## interstitial O near the interface of amorphous Al2O3 on amorphous InGaZnO4, 0.8 Å into the amorphous InGaZnO4 from interface 1, bonded to 1 O at charge +2, bonded to 1 Al + 1 Ga + 1 Zn at charge -2
TASK results
remark: one site in one model; the glass itself may hold the carrier; includes a wider rearrangement of the stack; the defect moves or rebonds away from this site; not converged with the cell's size; the same calculation in HSE06 missed its lab check
E(+1/-2) − EV, with EV of amorphous InGaZnO4: 0.38 eV

## an O vacancy with added N near the interface of amorphous SiO2 on amorphous InGaZnO4, 3.3 Å into the amorphous InGaZnO4 from interface 1
TASK results
remark: one site in one model; the passivant doesn't stay bonded at the defect; includes a wider rearrangement of the stack; an unsure charge correction; its depth differs with its charge; the same calculation in HSE06 missed its lab check
E(+4/+1) − EV, with EV of amorphous InGaZnO4: 1.21 eV